Calculated properties

triclinic Lu3GeV7WO24 (P1, #1) was studied in HSE06, where its volume equals 11.5 Å³ per atom.
monoclinic HfYF7 (P21, #4) was studied in r²SCAN, where its formation energy equals -4.25 eV per atom.